Calculated properties

crystal	space group	method	remark	enthalpy of formation [eV/atom]
ThPt2	I4/mmm	PBEsol	-	-1.2
YZr5In6	Immm	HSE06	doubtful: it includes the strain energy of another functional's geometry	-0.4
AgGaTeSe	I212121	N12	-	-0.3
NiAuSn6	R-3	PET-OMat-S (machine-learned potential)	-	-0.1